With r2SCAN meta-GGA, we obtain for the complex formed by a substitutional Si impurity at the Ga site and a substitutional Mg impurity at the Ga site in 3C-GaP (in the q = 0 charge state) (remark: such values missed their lab check, which had only other elements; one k-point can split like atoms by about 0.3 eV) an initial-state P 2p core-level shift ΔE$_B$ with respect to the perfect crystal for the atom at 1.4 Å from the defect centre of -0.17 eV, a ΔE$_B$(P 2p) relative to the perfect crystal (initial state, mean of 2 atoms 3.0 Å from the defect centre) of 0.43 eV, a ΔE$_B$(P 2p) relative to the perfect crystal (initial state, mean of 2 atoms 3.1 Å from the defect centre) of -0.68 eV, a ΔE$_B$(Ga 2p) relative to the perfect crystal (initial state, mean of 4 atoms 3.3 Å from the defect centre) of 0.05 eV, an initial-state P 2p core-level shift ΔE$_B$ with respect to the perfect crystal for the atom at 4.0 Å from the defect centre of 0.43 eV and an initial-state P 2p core-level shift ΔE$_B$ with respect to the perfect crystal for the atom at 4.2 Å from the defect centre of -0.70 eV.